Simulation summary

At the r2SCAN+rVV10 level, the reaction O-H* + Ir(MeCp)(chd) → O-Ir(chd)* + MeCpH (Ir(MeCp)(chd) = (1,3-cyclohexadiene)(methylcyclopentadienyl)iridium) on amorphous SiO2 with 4.1 OH per nm² (1.45 nm² cell) (remark: not checked against measurements; one patch of a glass that a learned potential made; the slab has a lower form) shows a reaction energy (from the separated reactants to the adsorbed products) of -0.41 eV, a reaction energy (from the separated reactants to the separated products) of 1.08 eV and a desorption energy of the gaseous product of 1.49 eV.
At the ωB97M-V//r2SCAN+rVV10 level, tetrakis(dimethylamido)hafnium adsorbed on aminated monoclinic HfO2(001), with 3.8 bridging NH2 and 3.8 bridging OH per nm² (1.06 nm² cell) (remark: not checked against measurements; crowded by its periodic images; the slab has a lower form) shows a molecular adsorption energy (negative if bound) of -1.86 eV.
At the transition-state theory on rev-vdW-DF2//r2SCAN+rVV10 level, the reaction LaCp3 → C15H14La* + H* (by C-H scission, on the surface's metal atoms; LaCp3 = tris(cyclopentadienyl)lanthanum) on clean TiN(100) surface (1.16 nm² cell, gas at 10 Pa) (remark: this method missed its lab check on sticking probabilities) shows a Arrhenius activation energy of the reaction from the adsorbed state (250 °C) of 1.03 eV, a log10 of the rate constant of the reaction from the adsorbed state in s⁻¹ (250 °C) of 3.7, a log10 of the reverse rate constant in s⁻¹ (250 °C) of 3.4 and a log10 of the reaction probability per collision (250 °C) of -6.0.
At the rev-vdW-DF2//r2SCAN+rVV10 level, the reaction [C4H9Si]H* + Ru(EtCp)2 → [C4H9Si]Ru(EtCp)* + EtCpH (Ru(EtCp)2 = bis(ethylcyclopentadienyl)ruthenium) at a full inhibitor layer of butylsilane (bound by SiH3(nBu) → SiC4H10* + H2; 6.3 per nm²), less one molecule per cell, on clean (0001) facet of Ru (1.57 nm² cell) (remark: not checked against measurements; from a constrained structure, not a true saddle; the reference layer relaxed to a lower form) shows a transition-state energy (relative to the separated reactants) of 8.34 eV and an activation barrier (from the adsorbed state) of 8.93 eV.
According to rev-vdW-DF2//r2SCAN+rVV10, triisobutylaluminium adsorbed on a full inhibitor layer of aniline (bound by aniline → C6H6N* + ½ H2; 5.4 per nm²) on clean (111) facet of Cu (1.48 nm² cell) (remark: not checked against measurements) has a molecular adsorption energy (negative if bound) of -0.63 eV.
At the transition-state theory on r2SCAN+rVV10 level, the reaction C6H6N* + NH3 → aniline + NH2* at a full inhibitor layer of aniline (bound by aniline → C6H6N* + ½ H2; 2.7 per nm²) on clean (110) facet of W (1.48 nm² cell, gas at 10 Pa) (remark: this method missed its lab check on layers' densities and losses; includes a rearrangement of the surface; the loss may only thin the layer) shows a log10 of the net rate per site in s⁻¹, ignoring competing reactions (150 °C) of -13.1, a log10 of the net rate per site in s⁻¹, ignoring competing reactions (250 °C) of -9.2, a log10 of the net rate per site in s⁻¹, ignoring competing reactions (350 °C) of -6.5 and a log10 of the net rate per site in s⁻¹, ignoring competing reactions (450 °C) of -4.6.